Computed values

1. a Ge dangling bond (backed by three Ge) near the interface of Al2O3 on Ge(001), 0.6 Å into the Ge from interface 2, the lower (001) face of Ge against Al2O3, total charge -1, reaction: Ge-H + H in a bond of the channel → bare Ge + H2: HISS (remark: one path at one site in one model; the bonds that change differ from those named; the products have a lower arrangement; not checked against measurements) energy of the final state relative to the neutral dangling bond alone, H2 in the gas and an electron at the conduction edge of Ge -0.10 eV